Calculated properties

1. amorphous In-Zn-O with In:Zn = 1:5, Zn atom (bonded to 4 O; 2.72 Å from the defect) at interstitial H (charge -1; as H on metal; nearest metals Zn at 1.7 Å, Zn at 1.8 Å, Zn at 2.2 Å, Zn at 2.7 Å and Zn at 2.7 Å): HSE06 on r2SCAN geometries (remark: such values missed their lab check; a learned potential made the glass; usually not the lowest form at this charge) ⁶⁷Zn C_Q 45.1 MHz
2. zinc blende ZnO with Mn on 33.3% of the cation sites, stress-free, one quasi-random Zn32Mn16O48 cell: LDA (remark: not checked against measurements; an electronic state is unsure) a-axis lattice constant 4.539 Å
3. S adsorbed on clean Ge(100)-p(2×2) with tilted dimers, 0.8 atoms/nm², 1.28 nm² cell: r2SCAN+rVV10 (remark: from a provisional projection) mean S-Ge ICOHP for added sulfur bonded to 2 Ge -5.17 eV, mean ICOBI per S–Ge bond, added S with 2 Ge neighbors 0.91
4. amorphous CaMgSi2O6, one H2 molecule, at one cell's lowest site, centred 2.6 Å from the nearest atom of the undisturbed glass, closest contact H to O 2.42 Å, at rest: r2SCAN+rVV10 (remark: a learned potential made the glass) ω_harm of the guest (highest mode, fixed host) 4240 cm⁻¹, 2nd highest harmonic eigenfrequency of the guest with the glass immobilised 670 cm⁻¹, rigid-host harmonic frequency ω of guest mode 3 (in descending order of frequency) 380 cm⁻¹, harmonic vibrational frequency of the guest's 4th highest mode with the glass atoms frozen 330 cm⁻¹, harmonic vibrational frequency of the guest's 5th highest mode with the glass atoms frozen 210 cm⁻¹, harmonic vibrational frequency of the guest's 6th highest mode with the glass atoms frozen 150 cm⁻¹
5. As vacancy near the interface of pseudomorphic Al0.25Ga0.75As on GaAs(001), 3.5 Å into the GaAs from interface 1, at a site bonded to 4 Ga: HISS (remark: one site in one model; the defect moves or rebonds away from this site; not converged with the cell's size; the same calculation in HSE06 missed its lab check) (-1/-3) charge transition level above the VBM of GaAs 1.04 eV
6. bare β-Si3N4(0001), C atom (bonded to 3 H and Si; one of 3 alike) of intact adsorbed SiHMe3, coverage 0.67 per nm²: r2SCAN ΔSCF on r2SCAN+rVV10 geometries (remark: not checked against measurements; the surface is metastable, as it has a lower form; at best metastable, as a reacted form is lower) core-level C 1s binding-energy shift (relative to C bonded to 3 H and Si in gaseous SiHMe3) 0.18 eV, initial-state part of the C 1s shift (relative to C bonded to 3 H and Si in gaseous SiHMe3) 1.35 eV, final-state (screening) part of the C 1s shift (relative to C bonded to 3 H and Si in gaseous SiHMe3) -1.17 eV
7. t-ZrO2:Pr (P42/nmc) with 12.5% Pr on the cation sublattice and 3.12% charge-compensating V_O on the O sublattice, stress-free, one quasi-random Zr28Pr4O62 cell: PBEsol (remark: the same calculation in r2SCAN+rVV10 missed its lab check) mean static k value at fixed strain 37.6, smallest eigenvalue of the static ε_r tensor at zero strain change 27.3, intermediate principal static dielectric constant (strain-clamped) 36.8, largest principal static dielectric constant at fixed strain 48.7
8. a-Al2O3-coated a-In3GaZn2O8, O atom (bonded to 1 H at 1.00 Å and 3 In at 2.23 to 2.33 Å; bonded to the added H; 5.8 Å into the amorphous In3GaZn2O8 from the interface) at an O vacancy with added 2 H (charge +4; 6.8 Å into the amorphous In3GaZn2O8 from the interface) in a stack: r2SCAN ΔSCF on HSE06 geometries (remark: atoms' shifts narrowly missed their lab check; one small model of the interface; includes a wider rearrangement of the stack; an unsure alignment; the passivant doesn't stay bonded at the defect; the defect has rebonded away from its first site) ΔE_B(O 1s) relative to the same atom in the defect-free system 1.73 eV
9. amorphous Na2Si2O5, one Ar atom: r2SCAN on r2SCAN+rVV10 geometries (remark: not checked against measurements; a learned potential made the glass) solution energy at the most stable site (relative to the free gas, negative if bound, median of 5 cells) 0.26 eV
10. wurtzite beryllia, lithium-on-beryllium substitution (LiBe), charge -1: r2SCAN + T-matrix (remark: not checked against measurements; the defect's scattering is probably a little low; a charged defect's resonance can depend on the cell's size) ν_res, lowest resonant scattering frequency of phonons, sharp or broad, from phase shifts 19 THz
11. Ta5N6 in P63/mcm, no. 193, hydrogen trapped by the nitrogen vacancy, H next to 4 Ta: r2SCAN (remark: not checked against measurements; the real crystal is probably full of vacancies, unlike this ideal one) ZPE-uncorrected E_bind(H_i–vacancy) with attraction taken as positive 1.12 eV, binding energy E_b between the vacancy and the H interstitial (zero-point vibrations included, positive if binding is favourable) 1.28 eV
12. wurtzite AlN in P63mc, Se on N's site, charge 0, spin 1/2, about Cs symmetry, nucleus: Al with 4 N at 1.88 to 1.92 Å, 3.27 Å from the atom with the most spin: HSE06 (remark: the isotropic part lacks core polarization) principal ²⁷Al hyperfine coupling of smallest magnitude 44.0 MHz, intermediate-magnitude principal value of the ²⁷Al hyperfine tensor 44.1 MHz, principal ²⁷Al hyperfine coupling of largest magnitude 48.2 MHz
13. gas-phase ligand exchange Hf(N(CH3)2)4 + SiH2Cl2 → Hf(N(CH3)2)3Cl + SiH2ClN(CH3)2: transition-state theory with Eckart tunneling on ωB97M-V//ωB97X-D3(BJ) (remark: not checked against measurements; a far lower saddle may exist; overstated, as the saddle lies below the reactants) log10(k_∞/cm³ molecule⁻¹ s⁻¹) at 100 °C -10.7, log10(k_∞/cm³ molecule⁻¹ s⁻¹) at 200 °C -11.9, log10(k_∞/cm³ molecule⁻¹ s⁻¹) at 300 °C -12.6, log10(k_∞/cm³ molecule⁻¹ s⁻¹) at 400 °C -13.1
14. non-crystalline In–Ga–Zn oxide with [In]:[Ga]:[Zn] = 5:1:3, H atom (neighbours Zn at 1.63 Å (which has 3 O), Zn at 1.77 Å (4 O); nearest O at 2.71 and 2.71 Å) at an O vacancy holding one H (charge 0; as H on metal; the missing O was bonded to 2 In and 2 Zn; nearest metals Zn at 2.0 Å, In at 2.1 Å, In at 2.1 Å, Zn at 3.2 Å and Zn at 3.5 Å): HSE06 on r2SCAN geometries (remark: a learned potential made the glass; it may ionize in a larger cell; this form is never the stable one in HSE06) l = 0 component of the spin population in the atom's PAW augmentation sphere 0.015 electrons
15. hydroxyl-terminated monoclinic HfO2 (-111) (terminal OH: 2.3 nm⁻², bridging OH: 2.3 nm⁻², H2O: 2.3 nm⁻²), surface O atom (bonded to H and Hf; accepting an H bond from N, donating an H bond to O; level with the adsorbate-free surface's top heavy atom) beside reacted Zr(NMe2)4 (turned into C8H26N4Zr (with H2 from the slab, on O)), coverage 0.76 per nm²: PBEsol ΔSCF on r2SCAN+rVV10 geometries (remark: its lab check passed, but had no case like this; other products may be lower) E_B(O 1s) (adsorbate-free surface E_vac = 0, calibrated to one experimental line) 535.13 eV, O 1s core-level shift with respect to the substrate line 0.24 eV
16. aqueous equilibrium [Cu(C10H12N2O8)]²⁻ + H2O ⇌ [Cu(C10H12N2O8)(OH)]³⁻ + H⁺, ligand, in any protonation state: ethylenediaminetetraacetate: ωB97M-V/C-PCM//B3LYP-D4 with no outer waters and a literature proton hydration energy (remark: the same calculation in ωB97M-V/SMD missed its lab check) acid dissociation constant (pKa) at 25 °C 22.0
17. a free-standing (111) film of 6 cation layers cut from polar orthorhombic (Pca21) ZrO2, polar axis c, with 1 × (OH⁻ added on the positive face and H⁺ added on the negative face), doped with 2 La for Zr and 1 O vacancy per 46 Å² cell, dopants in the middle layers: r2SCAN+rVV10 (remark: not checked against measurements; the doped film is only metastable; sensitive to the arrangement of H; the k-mesh can miss a band edge) ionization energy I at the face with positive polarization charge 6.53 eV, ionization energy of the negative polar surface 5.78 eV, E_vac − E_CBM at the positive polar face 2.90 eV, electron affinity of the negative polar surface 2.15 eV, calculated bandgap energy (counting any surface states) 3.63 eV
18. MgO in Fm-3m, Pb on Mg's site, charge +2, no free-carrier scattering, 1e20 defects/cm³: PBEsol (partly with r2SCAN force constants) + T-matrix and Boltzmann transport (remark: the same calculation in r2SCAN missed its lab check on dopants that give free carriers; the defect's scattering is probably a little low) lattice thermal conductivity at 300 K with a boundary scattering length of 20 nm 15.6 W/m·K, lattice thermal conductivity at 300 K with a boundary scattering length of 100 nm 22.8 W/m·K, lattice thermal conductivity at 300 K with a boundary scattering length of 1000 nm 28.3 W/m·K
19. C_1 on Ir(110): PBEsol closest Ir separation at the energetically most favourable adsorption site 1.94 Å, elevation above the unadsorbed surface's outermost atom at the energetically lowest site 0.32 Å, atoms-in-molecules (AIM) charge at the lowest-energy site -0.48 e, adatom local spin magnetic moment, magnitude, by Hirshfeld analysis at the energetically most favorable site 0.00 μ_B
20. a single Au adatom at an A step (with a square microfacet) of Os(0001): r2SCAN+rVV10 energy at the lower step edge relative to the terrace -0.969 eV
21. non-crystalline In–Ga–Zn oxide with [In]:[Ga]:[Zn] = 4:1:1, metal with a share of the trapped electrons at interstitial H (charge -1; with two electrons trapped on metals): LAK on r2SCAN geometries (remark: such values missed their lab check; a learned potential made the glass; most sites may ionize in a larger cell; some sites include a lasting rearrangement of the glass; most sites are probably less stable than at charge +1) site-averaged magnitude of the ⁶⁷Zn NMR quadrupolar coupling C_Q (4 such Zn sites) 30.5 MHz, smallest absolute ⁶⁷Zn quadrupole coupling constant C_Q among 4 sites occupied by Zn 16.5 MHz, maximum absolute nuclear quadrupole coupling constant C_Q of zinc-67 among 4 sites where that atom is zinc 48.4 MHz, standard deviation (1σ) of the magnitude of the ⁶⁷Zn quadrupolar coupling constant C_Q over 4 Zn sites 15.6 MHz
22. SiO2(101) (α-cristobalite, 4.9 single silanols/nm²), band of the Si-O stretch of OH bonded to Hf and Si (one mode per cell) at the reacting site before the step O-HfCl3* + HCOOH → O-HfCl2(O2CH)* + HCl (earlier: HfCl4 binds at O-H and loses Cl as HCl), 1.6 nm² cell: r2SCAN+rVV10 (remark: not checked against measurements; less sure, as it couples to atoms that were held) IR intensity per cell with the field normal to the surface 30 km/mol
23. gaseous Ni(O2CH)2, name: bis(formato)nickel: G0W0@ωB97X-D3(BJ)//ωB97X-D3(BJ) (remark: not checked against measurements; a ground state's spin is unsure) BE of occupied level 25 (levels counted from the highest, degeneracies grouped) 30.9 eV, BE of occupied level 26 (levels counted from the highest, degeneracies grouped) 34.0 eV
24. amorphous In-Ga-Zn oxide (In:Ga:Zn = 3:1:2), In atom (bonded to 6 O; 3.84 Å from the defect) at an O vacancy holding two H (charge +2; as one H on metal and a hydroxyl; the missing O was bonded to 1 In and 2 Zn; nearest metals Zn at 1.9 Å, Zn at 2.0 Å, In at 2.1 Å, In at 3.3 Å and Ga at 3.4 Å): r2SCAN (remark: such values missed their lab check, which had only other elements; a learned potential made the glass) ¹¹⁵In NMR quadrupolar coupling parameter C_Q -181 MHz, quadrupolar asymmetry 0.61